Formula  Space group  System  Method  Mean distance to the closest neighbouring atom [Å]  d_min(Ir–first shell) [Å]  d_max from Ir to its first coordination shell [Å]
IrCo3  Cmmm  +3% biaxial strain parallel to (001), zero out-of-plane strain  DFT (PBEsol)  2.561  2.561  2.608